{"compound": "LaAc2ThBi4", "space_group": "P2/m, #10", "method": "r2SCAN+rVV10", "worst-axis ρ0λ [×10⁻¹⁶ Ω m²]": 37.2}
{"compound": "LaPt2Ga3", "space_group": "Cmcm, #63", "method": "DFT (r2SCAN)", "imaginary part of the interband dielectric function at 0.5 eV": 39, "imaginary part of the interband dielectric function at 0.75 eV": 30, "imaginary part of the interband dielectric function at 1 eV": 26, "imaginary part of the interband dielectric function at 1.25 eV": 31, "imaginary part of the interband dielectric function at 1.5 eV": 27, "imaginary part of the interband dielectric function at 2 eV": 21}
{"compound": "HfReSi2", "space_group": "Pbam", "method": "DFT (r2SCAN)", "mean Bader basin volume V_Bader of Hf [Å3]": 13.1, "mean Bader basin volume V_Bader of Re [Å3]": 18.5, "mean Bader basin volume V_Bader of Si [Å3]": 15.0}
{"compound": "LaAgZn2", "space_group": "F-43m, #216", "method": "DFT (r2SCAN)", "ε1 at 633 nm": -13, "optical dielectric constant (imaginary part, 633 nm)": 15}
{"compound": "KBeGaBr4", "space_group": "P21/m, #11", "method": "r2SCAN+rVV10", "average net Bader charge per K atom [e]": 0.85, "average net Bader charge per Be atom [e]": 1.68, "average net Bader charge per Ga atom [e]": 0.71, "average net Bader charge per Br atom [e]": -0.81}
{"compound": "Ti4NbCo5", "space_group": "P4/mmm, #123", "method": "DFT (r2SCAN)", "intensity reflection coefficient at 450 nm [%]": 53, "intensity reflection coefficient at 550 nm [%]": 49, "intensity reflection coefficient at 633 nm [%]": 49, "intensity reflection coefficient at 650 nm [%]": 49}
{"compound": "VRh5Zn4", "space_group": "P4/mmm, #123", "method": "DFT (r2SCAN)", "total magnetic moment per atom [μB per atom]": 0.08}
{"compound": "V2O5", "space_group": "P-1", "method": "r2SCAN+SOC", "spin-orbit-induced spin splitting in the valence band [meV]": 0.00, "spin-splitting parameter α of the valence band [eV Å]": 0.00, "spin splitting ΔCB [meV]": 0.00, "linear spin-splitting coefficient of the conduction band [eV Å]": 0.00}
{"compound": "AgAu5Al2", "space_group": "Immm, #71", "method": "DFT (r2SCAN)", "formation energy per atom [eV/atom]": -0.17}
{"compound": "Ti5TaC3", "space_group": "C2/m, #12", "method": "DFT (r2SCAN)", "Ti 3d contribution to N(EF) in states per eV per Ti atom": 0.77, "Ta 5d contribution to N(EF) in states per eV per Ta atom": 0.49, "C 2p contribution to N(EF) in states per eV per C atom": 0.055}
{"compound": "Ti4Cr2C3As3", "space_group": "C2/c, #15", "method": "DFT (r2SCAN)", "atomic volume [Å³ per atom]": 12.7}
{"compound": "PtTiS4", "space_group": "P2/m, #10", "method": "r2SCAN+SOC", "depth of the split-off band below the valence-band maximum [eV]": 0.16, "spin-orbit-induced spin splitting in the valence band [meV]": 0.00, "spin-splitting parameter α of the valence band [eV Å]": 0.00, "spin splitting ΔCB [meV]": 0.00, "linear spin-splitting coefficient of the conduction band [eV Å]": 0.00}
{"compound": "Sc4MgAgAl2", "space_group": "R-3m", "method": "DFT (r2SCAN)", "ratio of absorption cross-section to particle volume for a small sphere suspended in water at wavelengths of 400 to 700 nm [μm²/μm³]": 20, "ratio of absorption cross-section to particle volume for a small sphere suspended in water at wavelengths of 700 to 1350 nm [μm²/μm³]": 4.8}
{"compound": "Tl3Al7S12", "space_group": "P21, #4", "method": "r2SCAN+SOC", "spin-orbit-induced spin splitting in the valence band [meV]": 0.00, "spin splitting ΔCB [meV]": 41}
{"compound": "Ra2MgAs2", "space_group": "Ibam", "method": "r2SCAN+rVV10", "effective mass of electrons along the crystallographic c axis [m_0]": 0.23, "electron effective mass me* along the b direction [m_0]": 0.58, "effective mass of electrons along the crystallographic a axis [m_0]": 0.74}
{"compound": "LaNi2B", "space_group": "P6222", "method": "DFT (r2SCAN)", "formation energy per atom [eV/atom]": -0.36}